{"formula": "CaO in the rock-salt structure with Be occupying 4 of the 16 Ca sites in the cell", "case": "single stress-free SQS cell, P1, axes apc ≤ bpc ≤ cpc", "xc": "LDA", "remark": "not checked against measurements; includes local shifts around the defects", "mean polar displacement of Ca along a [Å]": 0.014, "mean polar displacement of Ca along b [Å]": 0.056, "mean polar displacement of Ca along c [Å]": 0.037, "ionic polarization from formal charges [μC/cm²]": 15.6}